First-principles data

* NbWS4 in P-6m2, neutral hydrogen at an interstitial site, 24-atom cell, from the pure elements: revPBE (remark: doubtful: it includes the strain energy of another functional's geometry) formation energy -0.24 eV
* Mo2CuNiAl8 in P4/mmm, neutral nickel on the molybdenum site (next to 8 Al and 2 Cu), 24-atom cell, from the pure elements: DFT (r2SCAN) (remark: doubtful: it includes the strain energy of another functional's geometry) formation energy 0.86 eV